formula & system & theory & remark & result \\
\hline
bare TiN(100) & reaction Mn(iPr-amd)2 → Mn(iPr-amd)* + iPr-amd* (Mn(iPr-amd)2 = bis(N,N'-diisopropylacetamidinato)manganese) at a full inhibitor layer of aniline (bound by aniline → C6H6N* + ½ H2; 4.5 per nm²), 1.78 nm² cell, gas at 10 Pa & transition-state theory on optB88-vdW//r2SCAN+rVV10 & not checked against measurements; a structure isn't fully relaxed; a surface atom is drawn up, over an unknown barrier; from a constrained structure, not a true saddle; the final products' energy is unknown; with estimated vibrations & log10(net TOF / s⁻¹) at 150 °C, without competing reactions -82.4; log10(net TOF / s⁻¹) at 250 °C, without competing reactions -67.6; log10(net TOF / s⁻¹) at 350 °C, without competing reactions -57.5 \\
bare Cu(111) surface & reaction Si(NCO)4 → Si(NCO)3* + NCO* at a full inhibitor layer of butanethiol (bound by BuSH → C4H9S* + ½ H2; 6.1 per nm²), 1.48 nm² supercell, gas pressure 10 Pa & transition-state theory on rev-vdW-DF2//r2SCAN+rVV10 & not checked against measurements; from a constrained structure, not a true saddle; includes a rearrangement of the surface; the final products' energy is unknown; the inhibitors move aside, over an unknown barrier; with estimated vibrations & log10(net TOF / s⁻¹) at 150 °C, without competing reactions -69.4; log10(net TOF / s⁻¹) at 250 °C, without competing reactions -56.5; log10(net TOF / s⁻¹) at 350 °C, without competing reactions -47.8 \\
model of the native oxide film on cobalt, wurtzite CoO(0001) with bridging OH at a surface density of 5.7 nm⁻² & reaction C2H5O* → C2H4O + H* at a full inhibitor layer of ethanol (bound by EtOH + OH* → C2H5O* + H2O; 5.7 per nm²), slab cell with a surface area of 1.40 nm² & transition-state theory on HSE06-D3(BJ)//r2SCAN+rVV10 & r2SCAN+rVV10 missed its lab check on layers' densities and losses; an unconfirmed saddle; the loss may only thin the layer; the saddle may be that of another motion; with estimated vibrations & log10(net TOF / s⁻¹) at 150 °C, without competing reactions -5.5; log10(net TOF / s⁻¹) at 250 °C, without competing reactions -0.9; log10(net TOF / s⁻¹) at 350 °C, without competing reactions 2.1; log10(net TOF / s⁻¹) at 450 °C, without competing reactions 4.1 \\
bare W(110) & reaction [C4H9S]* + Zr(NMe2)4 → NMe2* + [C4H9S]Zr(NMe2)3 (Zr(NMe2)4 = tetrakis(dimethylamido)zirconium) at a full inhibitor layer of butanethiol (bound by BuSH → C4H9S* + ½ H2; 6.1 per nm²), 1.48 nm² cell, gas at 10 Pa & transition-state theory on optB88-vdW//r2SCAN+rVV10 & not checked against measurements; an inhibitor lifts off the surface, over an unknown barrier; from a constrained structure, not a true saddle; the final products' energy is unknown; with estimated vibrations & log10(net TOF / s⁻¹) at 150 °C, without competing reactions -91.7; log10(net TOF / s⁻¹) at 250 °C, without competing reactions -75.5; log10(net TOF / s⁻¹) at 350 °C, without competing reactions -64.5 \\
amorphous MoO$_3$ with 4.1 OH/nm² (native-oxide model for Mo) after O-H* + MoO$_2$Br$_2$ → O-MoO$_2$Br* + HBr & reaction MoO2Br* + H2 → (MoO2Br·H2)* (with its H-H bond parted), 1.46 nm² supercell, gas pressure 10 Pa & transition-state theory on rev-vdW-DF2//r2SCAN+rVV10 & not checked against measurements; a structure isn't fully relaxed; one patch of a glass that a learned potential made; the path was followed in a higher electronic state; the precursor's own reaction is doubtful; with estimated vibrations & log10(net TOF / s⁻¹) at 150 °C, without competing reactions -16.9; log10(net TOF / s⁻¹) at 250 °C, without competing reactions -13.2; log10(net TOF / s⁻¹) at 350 °C, without competing reactions -10.7; log10(net TOF / s⁻¹) at 450 °C, without competing reactions -9.0 \\
clean C54-TiSi$_2$(001) & reaction Hf(NMe2)4 → C8H23HfN4* + H* (by C-H scission; Hf(NMe2)4 = tetrakis(dimethylamido)hafnium) at a full inhibitor layer of ethanol (bound by EtOH → C2H5O* + H*; 5.1 per nm²), less one molecule per cell,, 1.57 nm² supercell, gas pressure 10 Pa & transition-state theory on r2SCAN+rVV10 & not checked against measurements; a lower path may exist; a product has no bond to the surface, and might desorb; assumes that the H is carried off; the inhibitors move aside, over an unknown barrier; the slab has a lower form; with estimated vibrations & log10(net TOF / s⁻¹) at 150 °C, without competing reactions -18.3; log10(net TOF / s⁻¹) at 250 °C, without competing reactions -16.2; log10(net TOF / s⁻¹) at 350 °C, without competing reactions -14.8 \\
NiSi(010) without adsorbates, in the Pnma convention that takes b as the shortest axis & reaction Ru(tmm)(CO)3 → Ru(tmm)(CO)2* + CO* (Ru(tmm)(CO)3 = tricarbonyl(trimethylenemethane)ruthenium) at a full inhibitor layer of butanethiol (bound by BuSH → C4H9S* + H*; 4.4 per nm²), 1.13 nm² supercell, gas pressure 10 Pa & transition-state theory on optB88-vdW//r2SCAN+rVV10 & not checked against measurements; a by-product's leaving isn't counted; the product can fall back, so it assumes a further step that takes 1 s; the slab has a lower form; with estimated vibrations & log10(net TOF / s⁻¹) at 150 °C, without competing reactions -28.0; log10(net TOF / s⁻¹) at 250 °C, without competing reactions -25.6; log10(net TOF / s⁻¹) at 350 °C, without competing reactions -24.0 \\
Cu2O(100) with 5.6 bridging OH per nm² (a model of copper's native oxide) & reaction O-H* + MoO2(acac)2 → O-MoO2(acac)* + Hacac (MoO2(acac)2 = bis(acetylacetonato)dioxomolybdenum), 1.43 nm² cell, gas at 10 Pa & transition-state theory on rev-vdW-DF2//r2SCAN+rVV10 & this method missed its lab check on sticking probabilities; a lower path may exist; a structure isn't fully relaxed; crowded by its periodic images; the saddle covers only part of the step & log10(net TOF / s⁻¹) at 150 °C, without competing reactions 2.1; log10(net TOF / s⁻¹) at 250 °C, without competing reactions 0.9; log10(net TOF / s⁻¹) at 350 °C, without competing reactions 0.2; log10(net TOF / s⁻¹) at 450 °C, without competing reactions -0.4 \\
amorphous SiO2 with 4.1 OH per nm² & reaction C6H6O3P* + H* → PhPO3H2 at a full inhibitor layer of phenylphosphonic acid (bound by PhPO3H2 + OH* → PC6H6O3* + H2O; 3.4 per nm²), 1.45 nm² cell & transition-state theory on HSE06-D3(BJ)//r2SCAN+rVV10 & r2SCAN+rVV10 missed its lab check on layers' densities and losses; one patch of a glass that a learned potential made; the loss may only thin the layer; the saddle may be that of another motion; the slab has a lower form & log10(net TOF / s⁻¹) at 150 °C, without competing reactions -22.9; log10(net TOF / s⁻¹) at 250 °C, without competing reactions -14.5; log10(net TOF / s⁻¹) at 350 °C, without competing reactions -8.9; log10(net TOF / s⁻¹) at 450 °C, without competing reactions -4.8 \\
hydroxylated wurtzite ZnO(0001) (5.6 bridging OH/nm²) & reaction HfCp(NMe2)3 → Hf(C5H5)(NMe2)2* + NMe2* (HfCp(NMe2)3 = (cyclopentadienyl)tris(dimethylamido)hafnium), 1.08 nm² supercell, gas pressure 10 Pa & transition-state theory on HSE06-D3(BJ)//r2SCAN+rVV10 & r2SCAN+rVV10 missed its lab check on sticking probabilities; a lower, reacted state exists; includes a rearrangement of the surface; the adsorbed molecule has a nearly broken bond; the polar slab has an unscreened field; the product can fall back, so it assumes a further step that takes 1 s; the saddle may be that of another motion; with estimated vibrations & log10(net TOF / s⁻¹) at 150 °C, without competing reactions 1.7; log10(net TOF / s⁻¹) at 250 °C, without competing reactions 1.3; log10(net TOF / s⁻¹) at 350 °C, without competing reactions 0.3; log10(net TOF / s⁻¹) at 450 °C, without competing reactions -2.4 \\
dimerized Ge(100)-(2×1) surface saturated with one H atom per dimer atom & reaction AsH3 → AsH2* + H*, 1.28 nm² supercell, gas pressure 10 Pa & transition-state theory on ωB97M-V//r2SCAN+rVV10 & r2SCAN+rVV10 missed its lab check on sticking probabilities; the product can fall back, so it assumes a further step that takes 1 s; with estimated vibrations & log10(net TOF / s⁻¹) at 150 °C, without competing reactions -24.0; log10(net TOF / s⁻¹) at 250 °C, without competing reactions -19.1; log10(net TOF / s⁻¹) at 350 °C, without competing reactions -15.8; log10(net TOF / s⁻¹) at 450 °C, without competing reactions -14.6 \\
amorphous Si3N4 with 4.3 NH2 and 4.3 NH per nm² & reaction [C9H21NO3Si]H* + HfCl4 → [C9H21NO3Si]HfCl3* + HCl at a full inhibitor layer of (3-aminopropyl)triethoxysilane (bound by APTES → SiC9H22NO3* + H*; 1.7 per nm²), 1.16 nm² cell, gas at 10 Pa & transition-state theory on r2SCAN+rVV10 & not checked against measurements; from a constrained structure, not a true saddle; its edge-sharing tetrahedra may be unusually reactive; one patch of a glass that a learned potential made; the products lie above the transition state; the reference layer relaxed to a lower form; the slab has a lower form; with estimated vibrations & log10(net TOF / s⁻¹) at 150 °C, without competing reactions -7.8; log10(net TOF / s⁻¹) at 250 °C, without competing reactions -3.6; log10(net TOF / s⁻¹) at 350 °C, without competing reactions -0.8 \\